W2SiGe (Pmmm) by HSE06 -> cell volume per atom 14.9 A^3/atom
tetragonal AlZr<sub>2</sub>Sb<sub>3</sub> (P-4m2, #115) by r²SCAN -> cell volume per atom 22.7 A^3/atom